DFT results

self-trapped-hole peroxide state (q = +2) in amorphous InGaZnO4 quenched at 3 K/ps, Fermi level at the conduction band minimum, against the perfect film; HISS (remark: a learned potential made the glass; not checked against measurements, and a related check on crystals missed); standard deviation over sites at the top of the valence band of the formation energy (charge +2): 0.36 eV
self-trapped holes (peroxide, charge state +2) in amorphous In-Zn-O (In:Zn = 1:3), Fermi level at the conduction band minimum, against the perfect film; HISS (remark: a learned potential made the glass; not checked against measurements, and a related check on crystals missed); standard deviation over sites at the top of the valence band of the formation energy (charge +2): 0.55 eV